Computed values

## Y8PtIn2 (C2/m)
DFT-r2SCAN results
reflectance (450 nm): 46 %
reflectance (550 nm): 52 %
reflectance (633 nm): 57 %
reflectance (650 nm): 57 %

## Ag$_2$O$_3$S (P2$_1$/c)
GW (G0W0@r²SCAN) results
calculated least direct gap: 3.91 eV
quasiparticle weight at valence top: 0.77
quasiparticle weight at conduction bottom: 0.80
calculated band gap with spin-orbit coupling: 3.86 eV
calculated least direct gap with spin-orbit coupling: 3.90 eV
experiment: optical gap = 3.31 eV (powder, UV-vis diffuse reflectance)

## NiSbSe (Pmn21)
DFT-r2SCAN results
elastic constant (C11): 147 GPa
elastic constant (C12): 64.6 GPa
elastic constant (C13): 49.4 GPa
elastic constant (C22): 155 GPa
elastic constant (C23): 67.1 GPa
elastic constant (C33): 163 GPa

## InScY$_2$ (P4/mmm)
DFT-r2SCAN results
wavelength (dip in reflectance): 420 nm
reflectance (dip in reflectance): 33 %

## CGeTaTi (P6$_3$mc)
DFT-r2SCAN results
plasma frequency: 5.24 eV
rms Fermi velocity: 5.53 ×10⁵ m/s
resistivity times mean free path: 11.2 ×10⁻¹⁶ Ω m²
lowest plasma frequency: 3.92 eV
highest plasma frequency: 5.79 eV
resistivity times mean free path along best axis: 9.41 ×10⁻¹⁶ Ω m²

## Mg6Cu2In (Immm)
DFT-r2SCAN results
reflectance (450 nm): 82 %
reflectance (550 nm): 84 %
reflectance (633 nm): 84 %
reflectance (650 nm): 84 %

## Au$_3$Sb$_4$V$_2$ (P6$_3$/mmc)
DFT-r2SCAN results
magnetisation: 0.001 T
spin polarisation at Fermi level: 2 %

## As$_2$YbZr (R$\bar{3}$m)
DFT-r2SCAN results
interband ε2 (3 eV): 8.3
interband ε2 (5 eV): 10

## AgNScY$_2$ (P4/mmm)
DFT-r2SCAN results
mean interband ε2 from 800 to 2500 nm: 19

## Ba$_2$CuRh (P6$_3$/mmc)
r²SCAN+rVV10 results
interband ε2 (0.5 eV): 50
interband ε2 (0.75 eV): 34
interband ε2 (1 eV): 24
interband ε2 (1.25 eV): 12
interband ε2 (1.5 eV): 11
interband ε2 (2 eV): 11

## C$_{16}$H$_{10}$O$_5$ (Pc)
r²SCAN+rVV10 results
mean Bader charge (C): 0.30 e
mean Bader charge (H): 0.09 e
mean Bader charge (O): -1.16 e

## BaCoGe$_2$Ni (I$\bar{4}$m2)
DFT-r2SCAN results
resistivity times mean free path along worst axis: 61.8 ×10⁻¹⁶ Ω m²

## Ag$_3$O$_{14}$P$_2$Sb$_3$ (P2$_1$/c)
DFT-HSE06 results
calculated least direct gap: 2.37 eV
calculated band gap with spin-orbit coupling: 2.33 eV
calculated least direct gap with spin-orbit coupling: 2.33 eV

## Al$_3$Ni$_3$ScZr$_2$ (Amm2)
DFT-r2SCAN results
mean interband ε2 from 800 to 2500 nm: 28

## AgBr$_6$Re (R$\bar{3}$)
DFT-HSE06 results
calculated band gap: 0.00 eV

## CdO$_2$Zn (P3m1)
r²SCAN shifted to the HSE06 gap results
refractive index at 589 nm (across c): 2.18
refractive index at 589 nm (along c): 2.40

## Np2H4S (R-3m)
DFT-r2SCAN results
electrons per atom (filled shells, S 3p): 4.4
band centre from the valence band top (filled shells, S 3p): -3.92 eV

## Rb2Au2TeSe (Amm2)
r²SCAN+rVV10 results
hole mass (along a): 0.49 m_e
hole mass (along b): 0.76 m_e
hole mass (along c): 3.2 m_e

## Au$_5$RhZn$_8$ (I$\bar{4}$)
DFT-r2SCAN results
resistivity times mean free path along worst axis: 13.2 ×10⁻¹⁶ Ω m²

## AuCa$_2$Cu$_3$Sn$_4$ (P$\bar{4}$m2)
DFT-r2SCAN results
electrons per atom (filled shells, Cu 3d): 9.8
band centre from the Fermi level (filled shells, Cu 3d): -3.28 eV
electrons per atom (filled shells, Au 5d): 9.7
band centre from the Fermi level (filled shells, Au 5d): -5.18 eV
electrons per atom (filled shells, Sn 5s): 1.6
band centre from the Fermi level (filled shells, Sn 5s): -7.52 eV

## C$_{10}$H$_{12}$F$_4$I$_2$N$_2$O$_2$ (P2$_1$/c)
r²SCAN+rVV10 results
energy above hull: 398 meV/atom
cohesive energy: 4.33 eV/atom
density: 2.38 g/cm³
formation energy with spin-orbit coupling: -0.362 eV/atom

## WTe2 (P-6m2)
r²SCAN+rVV10 shifted to the HSE06 gap results
refractive index at 589 nm (across c): 4.92
refractive index at 589 nm (along c): 3.64

## AuC$_2$SSc$_4$ (P$\bar{6}$m2)
DFT-r2SCAN results
states at Fermi level with spin-orbit coupling: 0.32 per eV per atom

## Ce(H$_2$PO$_2$)$_3$·H$_2$O (P$\bar{1}$)
r²SCAN+rVV10 results
shear modulus: 10.5 GPa
Young's modulus: 27.8 GPa
Poisson ratio: 0.33
density: 2.74 g/cm³
hydrostatic bulk modulus: 25.8 GPa
universal anisotropy index: 3.3

## Al$_2$Au$_4$Sr$_3$Zn$_2$ (P$\bar{3}$m1)
DFT-r2SCAN results
mean Bader basin volume (Sr): 19.7 Å³
mean Bader basin volume (Au): 36.5 Å³
mean Bader basin volume (Zn): 20.8 Å³
mean Bader basin volume (Al): 12.2 Å³

## CaCuSn$_2$ (Immm)
DFT-r2SCAN results
states at Fermi level with spin-orbit coupling: 0.29 per eV per atom

## EuGe$_2$RhRu (I$\bar{4}$m2)
DFT-r2SCAN results
quadrupole coupling size (Ru): 13.1 MHz
highest NQR line (Ru): 3.94 MHz
field gradient Vzz (Rh): 2.95 ×10²¹ V/m²
field gradient's asymmetry (Rh): 0.00
field gradient Vzz (Ge): 7.30 ×10²¹ V/m²
field gradient's asymmetry (Ge): 0.56

## Ba$_2$Br$_2$O (Ibam)
r²SCAN+rVV10 shifted to the HSE06 gap results
onset of direct absorption at 1 per μm: 5.03 eV
calculated onset above band gap: 0.61 eV
onset of direct absorption at 10 per μm: 6.05 eV
direct absorption at 589 nm: 0.00 per μm
efficiency of an ideal solar cell 0.5 μm thick by direct absorption: 0.0 %

## K2Dy2NpSe6 (C2/m)
r²SCAN+rVV10 results
net moment without 4f moments: 0.00 μB per formula unit

## Ca$_4$GaNi$_3$ (Pmm2)
DFT-r2SCAN results
mean Bader basin volume (Ca): 16.1 Å³
mean Bader basin volume (Ni): 29.3 Å³
mean Bader basin volume (Ga): 32.1 Å³

## Al$_3$AuHf$_3$Ir$_2$ (P$\bar{6}$2m)
DFT-r2SCAN results
mean Bader charge (Hf): 1.71 e
mean Bader charge (Ir): -3.27 e
mean Bader charge (Au): -3.16 e
mean Bader charge (Al): 1.52 e

## V2Co2Rh (P4/mbm)
DFT-r2SCAN results
electrons per atom (filled shells, V 3d): 3.9
band centre from the Fermi level (filled shells, V 3d): -2.26 eV
electrons per atom (filled shells, Co 3d): 7.8
band centre from the Fermi level (filled shells, Co 3d): -2.29 eV
electrons per atom (filled shells, Rh 4d): 8.3
band centre from the Fermi level (filled shells, Rh 4d): -2.69 eV